Simulation summary

Formula  Space group  Method  Constant-volume specific heat (Cv, 298 K) [kJ/(kg K)]
KGdPdO3  C2/m  r²SCAN  0.361
SrCrF5  C2/c  r2SCAN+U  0.626
ordered Sr0.625Ca0.375Te  R-3m  r2SCAN+rVV10  0.246
LaScTe3  Pnma  r2SCAN+rVV10  0.213
InGa2AlO6  C2/c  r²SCAN  0.479
MgFeSiO4  Pnma  r2SCAN+U  0.703
B1 LiBr  -  r²SCAN  0.545
murdochite-type Ni6MnO8  -  r2SCAN+U  0.542
RuOF  P42/m  r²SCAN  0.422
NaFePO4  Pnma  r2SCAN+U  0.702
LiGeTaO5  P21/c  r²SCAN  0.428
NaSm3GeS7  P63  r²SCAN  0.354
Na2WTe4O12  C2/c  r²SCAN  0.399
GeSeS  P21/c  r2SCAN+rVV10  0.369
La2YAgS5  Cmc21  r²SCAN  0.330
CsTbS2  R-3m  r2SCAN+rVV10  0.265